Simulation summary

Task: estimate the HSE06 hybrid DFT result for GdY3O4F4 in Cm.
Answer: magnetic moment per atom 0.58 μ_B/atom

Task: estimate the r2SCAN meta-GGA result for tetragonal ErOF in #129.
Answer: magnetic moment per atom 1.00 μ_B/atom

Task: estimate the HSE06 hybrid DFT result for tetragonal IrGdSi3 in #107.
Answer: magnetic moment per atom 1.39 μ_B/atom

Q: What does DFT (PBEsol) give for monoclinic Ti2WO6 in #5?
A: The magnetic moment per atom is 0.14 μ_B/atom.

Task: estimate the HSE06 hybrid DFT result for rhombohedral Ni2LiIO6 in #146.
Answer: magnetic moment per atom 0.00 μ_B/atom

Q: What does HSE06 hybrid DFT give for CaMnSi2O6 in R-3 (-1% uniaxial strain along [11-20])?
A: The magnetic moment per atom is 0.50 μ_B/atom.

Task: estimate the HSE06 hybrid DFT result for tetragonal TbSH in #129.
Answer: magnetic moment per atom 2.00 μ_B/atom

In the lab, unstrained Ni3Mn (Cu3Au(L1_2) type, ordered, Pm-3m) shows a saturation moment per atom of 1.1 μB (extrapolated to 0 K, highest reported value).
Task: estimate the rVV10+SOC result for L12 Ni3Mn in #221 (+2% uniaxial strain along [110], other dimensions held).
Answer: magnetic moment per atom 1.20 μ_B/atom